Computed values

formula & system & functional & remark & isotropic part of the ⁶⁷Zn hyperfine interaction [MHz] & ⁶⁷Zn hyperfine tensor eigenvalue closest to zero [MHz] & principal ⁶⁷Zn HFCC (middle in magnitude) [MHz] & largest-magnitude principal value of the ⁶⁷Zn hyperfine tensor [MHz] \\
\hline
amorphous Ga-Zn-O with Ga:Zn = 2:1 & Zn atom (neighbours O at 1.95, 1.99 and 2.01 Å; H at 1.76 Å; nearest metal Ga at 3.00 Å; 1.76 Å from the defect) at an O vacancy holding one H (charge 0; as H on metal; the missing O was bonded to 2 Ga and 1 Zn; nearest metals Ga at 1.8 Å, Zn at 2.0 Å, Ga at 2.4 Å, Ga at 2.6 Å and Zn at 3.2 Å) & r2SCAN meta-GGA & not checked against measurements; a learned potential made the glass; it may ionize in a larger cell; the isotropic part lacks core polarization; this form is never the stable one in HSE06 & 66.2 & 61.7 & 63.0 & 73.8 \\
low-density a-InGaZnO4 model with ρ = 4.75 g·cm⁻³ & Zn atom (neighbours O at 1.86, 1.88 and 1.91 Å; nearest metal Ga at 3.06 Å; 4.64 Å from the defect) at an O vacancy with two H 3.0 Å away (charge +1; as H2; the missing O was bonded to 1 Ga and 2 Zn; the metals nearest to the vacant site are Ga at 1.8 Å, Zn at 2.6 Å, Zn at 2.8 Å, In at 3.1 Å and Ga at 3.7 Å) & r2SCAN meta-GGA & not checked against measurements; a learned potential made the glass; the structure isn't a minimum in HSE06; the isotropic part lacks core polarization; this form is never the stable one in HSE06 & 20.1 & 19.2 & 20.0 & 21.3 \\
amorphous In-Zn-O with In:Zn = 1:5 & Zn atom (neighbours O at 1.94, 1.95 and 2.04 Å; nearest metal Zn at 2.76 Å; 1.85 Å from the defect) with the most spin in its sphere at an O vacancy with one H 2.0 Å away (charge 0; as H on metal; the missing O was bonded to 4 Zn; the metals nearest to the vacant site are Zn at 1.9 Å, Zn at 1.9 Å, Zn at 2.3 Å, Zn at 2.4 Å and Zn at 3.4 Å) & r2SCAN meta-GGA & not checked against measurements; a learned potential made the glass; it may ionize in a larger cell; the isotropic part lacks core polarization; this form is never the stable one in HSE06 & 235 & 225 & 227 & 252 \\